DFT results

DFT-r2SCAN predicts that monoclinic Ba₆AuIn₂ (P2₁/c) has a states at Fermi level with spin-orbit coupling of 0.80 per eV per atom.